When TiPtSi (#216) (+0.5% biaxial strain in the (001) plane) is calculated with AM05, the ΔE vs. the undeformed cell is 0.495 meV atom⁻¹ and the mean in-plane stress σ∥ (positive = tensile) is 1.092 GPa.

We ran GGA-PBEsol on GaAl2P2As (#44) and found that its E_f is -0.47 eV/atom.

When AuGaSnS4 (#82) is calculated with GGA-PBEsol, the harmonic average of the effective mass of holes over crystal directions is 0.312 m0, the GH is 15.58 GPa, the VRH Young's modulus is 40.91 GPa, the elastic stiffness c11 is 49.66 GPa and the elastic stiffness c12 is 22.76 GPa.

We ran DFT-LDA on Hf2SnS6 (#164) (at 1 GPa) and found that its calculated direct gap Eg,dir is 1.410 eV.

When YTiInAl (#99) is calculated with PBEsol+DMFT (remark: not the ground state), the maximum dynamically screened moment of a d shell in the paramagnetic state is 0.653 Bohr magnetons, the max. instantaneous d moment is 1.754 Bohr magnetons and the quasiparticle mass enhancement factor m*/mb is 1.570.

When InGa4P3As2 (#119) is calculated with DFT-LDA (remark: without LO-TO splitting), the maximum zone-center phonon frequency (no LO-TO splitting) is 369 1/cm.

When Nb2Ru (#123) is calculated with r²SCAN, the mean atomic volume is 16.5 Å3/atom.

When Na2H2ClF3 (#6) is calculated with HSE, the cell length a is 4.924 Å, the b lattice parameter is 3.647 Å, the lattice parameter c is 6.690 Å, the mass density is 1.941 g/cm3, the ⟨dNN⟩ is 1.462 Å and the lattice parameter β (conventional cell) is 90.25 degrees.

When La2CdO2 (#139) (on the lattice of La2ZnO2) is calculated with GGA-PBEsol, the mean density of states in a window of roughly ±0.2 eV centred on EF is 0.585 states/eV per atom.

We ran r2SCAN0 on ScRhS (F-43m) and found that its calculated direct gap Eg,dir is 1.214 eV.

When Ga4Al3PAs6 (#160) (+3% uniaxial strain along [0001], other dimensions held) is calculated with SevenNet-0 (machine-learned potential) (remark: without LO-TO splitting), the maximum zone-center phonon frequency (no LO-TO splitting) is 345 1/cm.

When CAl4Cl6O (R3m) is calculated with HSE06+D3(BJ), the effective mass of electrons is 1.04 m0.